{"compound": "a Ge dangling bond (backed by three Ge) near the interface of GeO2 on Ge(001)", "system": "1.5 Å into the Ge from interface 2, total charge 0, reaction: Ge• + HF → Ge-F + H", "method": "r2SCAN+rVV10", "remark": "one path at one site in one model; the released atom ends up bonded, not free; not checked against measurements", "relative energy of the final state (zero: separated neutral dangling bond and HF gas molecule) [eV]": 0.32, "reaction energy ΔE_r with non-interacting reactants and non-interacting products [eV]": 1.62}
{"compound": "near-interface Si dangling bond with three O neighbours in SiO2 on the polar 4H-SiC surfaces", "system": "4.6 Å into the amorphous SiO2 from interface 1, the Si face, (0001), of 4H-SiC against SiO2, total charge 0, reaction: Si• + HF → Si-F + H", "method": "HSE", "remark": "one path at one site in one model; the released atom ends up bonded, not free; an end point may not be fully relaxed; not checked against measurements", "relative energy of the final state (zero: separated neutral dangling bond and HF gas molecule) [eV]": -3.21, "reaction energy ΔE_r with non-interacting reactants and non-interacting products [eV]": -0.95}
{"compound": "a Ga dangling bond (backed by three N) near the interface of SiO2 on the polar faces of Al0.25Ga0.75N", "system": "0.6 Å into the Al0.25Ga0.75N from interface 1, the metal face, (0001), of Al0.25Ga0.75N against SiO2, total charge 0, reaction: among the atoms of Ga• + HF, a step that breaks O-H and forms O-H", "method": "HSE", "remark": "one path at one site in one model; not checked against measurements", "relative energy of the final state (zero: separated neutral dangling bond and HF gas molecule) [eV]": -0.37, "reaction energy ΔE_r with non-interacting reactants and non-interacting products [eV]": 0.65}